First-principles data

PET-MAD-S 1.6 (machine-learned potential) gives Co₃NiSi₈ (cobalt nickel silicide) in Cmmm (under biaxial strain of +1.6% in the (001) plane, other dimensions fixed) a strain-induced change in total energy of 7.219 meV per atom and an average of the two in-plane principal stresses (tension taken as positive) of 5.569 GPa. PET-OMAD-S (machine-learned potential) gives a nanosheet of Ge1 P1 (biaxial in-plane strain ε = +1%) a strain-induced change in total energy of 1.636 meV per atom and an avg. in-plane σ2D (tension > 0) of 0.879 N/m. PET-OMAD-S (machine-learned potential) predicts that Pt3PdSi4 in Pm (+2.25% biaxial strain in the (010) plane, other dimensions held) has a strain-induced change in total energy of 17.14 meV per atom and an average of the two in-plane principal stresses (tension taken as positive) of 7.817 GPa. PBEsol predicts that cubic KTaO₃ (under biaxial strain of -1% in the (001) plane) has a strain-induced change in total energy of 4.131 meV per atom and an average of the two in-plane principal stresses (tension taken as positive) of -5.360 GPa.